{"formula": "Ta2TiNb3Pt2", "sg": "C2", "xc": "MACE-MPA-0 (machine-learned potential)", "formation energy [eV per atom]": -0.46}
{"formula": "BiSc2O", "sg": "P4/nmm", "xc": "mBEEF", "remark": "doubtful: it includes the strain energy of another functional's geometry", "formation energy [eV per atom]": -1.94}
{"formula": "KO", "sg": "Cmce", "xc": "SCAN+rVV10", "remark": "doubtful: it includes the strain energy of another functional's geometry", "formation energy [eV per atom]": -1.28, "experimental value": "formation enthalpy -494.1 kJ/mol for K2O2, or -1.28 eV/atom (298.15 K)"}
{"formula": "CoNi", "sg": "P-6m2", "xc": "DFT (PBEsol)", "formation energy [eV per atom]": 0.00}
{"formula": "BiY4La4Sb3", "sg": "I4mm", "xc": "DFT (PBEsol)", "formation energy [eV per atom]": -0.86}
{"formula": "Bi4UY3", "sg": "Pm-3m", "xc": "DFT (r2SCAN)", "formation energy [eV per atom]": -0.95}
{"formula": "AlNiPdHf", "sg": "P6_3mc", "xc": "OFR2", "remark": "doubtful: it includes the strain energy of another functional's geometry", "formation energy [eV per atom]": -0.72}
{"formula": "CrAsSe", "sg": "P213", "xc": "DFT (r2SCAN)", "formation energy [eV per atom]": -0.52}
{"formula": "ordered AlAs0.6Sb0.4", "sg": "Imm2", "xc": "optPBE-vdW", "remark": "doubtful: it includes the strain energy of another functional's geometry", "formation energy [eV per atom]": -0.40}
{"formula": "Pd3PtP2Te6", "sg": "P-3m1", "xc": "DFT (PBEsol)", "formation energy [eV per atom]": -0.25}
{"formula": "Ga4PdSr", "sg": "Cmcm", "xc": "PET-OMat-S (machine-learned potential)", "formation energy [eV per atom]": -0.48}
{"formula": "Ni3AuZn2", "sg": "P4/mmm", "xc": "DFT (PBEsol)", "formation energy [eV per atom]": -0.16}
{"formula": "Ir2NpSi2", "sg": "P4/nmm", "xc": "DFT (LDA)", "remark": "not the ground state; doubtful: it includes the strain energy of another functional's geometry", "formation energy [eV per atom]": -0.60}
{"formula": "Zn6Pd3La2", "sg": "P-62m", "xc": "PET-OMat-S (machine-learned potential)", "formation energy [eV per atom]": -0.53}
{"formula": "Al3Co20B6", "sg": "Fm-3m", "xc": "DFT (LDA)", "remark": "doubtful: it includes the strain energy of another functional's geometry", "formation energy [eV per atom]": -0.37}
{"formula": "Al2CoPt6", "sg": "Fmmm", "xc": "DFT (PBEsol)", "formation energy [eV per atom]": -0.57}